DFT results

WMoTe4 (Pmma), +1% uniaxial strain along [001]; r²SCAN; computed band gap 0.87 eV
Al₂AsSb (R3m, no. 160); PBE; shear modulus (Hill average) 33.16 GPa; Young's modulus (Hill average) 83.10 GPa; elastic constant C11 104.7 GPa; elastic constant C12 33.13 GPa; elastic constant C13 28.44 GPa